With MS0, we obtain for the (100) face of O1 Se1 U1 (space group P4/nmm) (thickness t = 3.8 Å) (remark: doubtful) a DOS near EF (about ±0.2 eV) of 0.699 states/eV per atom and a spin polarization ratio near the Fermi energy of 100 %.
Calculations on the (0001) surface of Au2Bi3 (space group P63/mmc) (20.0 Å film) with HSE yield a DOS near EF (about ±0.2 eV) of 0.435 states/eV per atom.
With GGA-PBEsol, we obtain for the (001) face of Mo1 Pt1 Ti3 (space group Cmcm) (thickness t = 6.6 Å) a DOS near EF (about ±0.2 eV) of 0.962 states/eV per atom.
With vdW-DF3-opt1, we obtain for Sr1 Tl3 (space group Pm-3m) a DOS near EF (about ±0.2 eV) of 0.646 states/eV per atom and a Fermi-surface average of vF of 8.062 10⁵ m/s.
Calculations on a (001) film of Y2Sb (about 8 Å thick, with Lu for the outermost Y) with DFT-LDA yield a DOS near EF (about ±0.2 eV) of 0.820 states/eV per atom.
With r2SCAN+rVV10, we obtain for the (11-20) face of Mo1 N3 W2 (space group P-6m2) (thickness t = 8.5 Å) a DOS near EF (about ±0.2 eV) of 0.446 states/eV per atom.
With optB88-vdW, we obtain for the (010) face of Ag2 Cu3 In1 (space group Cm) (thickness t = 6.1 Å) a DOS near EF (about ±0.2 eV) of 0.325 states/eV per atom.
Calculations on the (100) face of Co1 Ge1 Si1 Ti1 (space group Pmn2_1) (thickness t = 7.6 Å) with v2-sregTM yield a DOS near EF (about ±0.2 eV) of 0.723 states/eV per atom.
With HSE, we obtain for the (010) face of As1 Ba1 Sb1 (space group P2_1/m) (thickness t = 10.7 Å) (remark: doubtful) a DOS near EF (about ±0.2 eV) of 0.411 states/eV per atom.
With HSE, we obtain for the (111) face of Cu3Au-type MnPd3 (thickness t = 6.7 Å) (remark: doubtful) a DOS near EF (about ±0.2 eV) of 0.452 states/eV per atom and a spin polarization ratio near the Fermi energy of -20.05 %.
Calculations on the (100) surface of Pd2CuAl (space group I4/mmm) (10.0 Å film) with GGA-PBEsol yield a DOS near EF (about ±0.2 eV) of 0.367 states/eV per atom.
With DFT-LDA, we obtain for the (110) surface of Nb2Rh3Zn (space group P4/mmm) (8.1 Å film) a DOS near EF (about ±0.2 eV) of 0.882 states/eV per atom.
With MS-PBEl, we obtain for As1 Ba1 F1 (space group Cmcm) (remark: doubtful) a DOS near EF (about ±0.2 eV) of 0.164 states/eV per atom.
With AM05, we obtain for the (10-10) face of Nb2 Ru1 (space group P-3m1) (thickness t = 11.7 Å) a DOS near EF (about ±0.2 eV) of 0.883 states/eV per atom.
Calculations on the (10-10) face of Al3 Pt1 Ta2 (space group P6_3/mmc) (thickness t = 4.5 Å) with r²SCAN yield a DOS near EF (about ±0.2 eV) of 0.907 states/eV per atom.
With mBEEF, we obtain for the (10-10) surface of Sc2RuAl3 (space group P63/mmc) (13.7 Å film) a DOS near EF (about ±0.2 eV) of 0.682 states/eV per atom.
With GGA-PBEsol, we obtain for a (001)-oriented film of Au1 Ta4 (t_film ≈ 11 Å, surface ∥ parent {110}_cubic) a DOS near EF (about ±0.2 eV) of 0.850 states/eV per atom.
Calculations on the (100) face of Si1 Ta1 V1 (space group P4/nmm) (thickness t = 12.3 Å) with HSE yield a DOS near EF (about ±0.2 eV) of 0.492 states/eV per atom.
With r²SCAN, we obtain for the (110) face of Al2 Cr1 Ir1 (space group Fm-3m) (thickness t = 6.4 Å) a DOS near EF (about ±0.2 eV) of 0.464 states/eV per atom and a largest local spin magnetic moment μ_spin of 3.737 μB.
With N12, we obtain for the (100) face of Cu2 Ru1 Ta1 (space group I4/mmm) (thickness t = 7.3 Å) a DOS near EF (about ±0.2 eV) of 0.600 states/eV per atom.
With GGA-PBEsol, we obtain for the (110) surface of BaCu4P2 (space group C2/m) (3.8 Å film) a DOS near EF (about ±0.2 eV) of 0.269 states/eV per atom.
Calculations on the (110) face of Al4 Co3 Mn1 (space group P4/mmm) (thickness t = 4.0 Å) with r²SCAN yield a DOS near EF (about ±0.2 eV) of 0.617 states/eV per atom and a largest local spin magnetic moment μ_spin of 3.621 μB.
Calculations on the (10-10) face of Ga3 Ge2 Ru1 Y3 (space group P-62m) (thickness t = 11.9 Å) with r²SCAN yield a DOS near EF (about ±0.2 eV) of 0.420 states/eV per atom.
Calculations on the (100) face of Ge3 La1 Ru1 (space group I4mm) (thickness t = 6.6 Å) with r²SCAN yield a DOS near EF (about ±0.2 eV) of 0.498 states/eV per atom.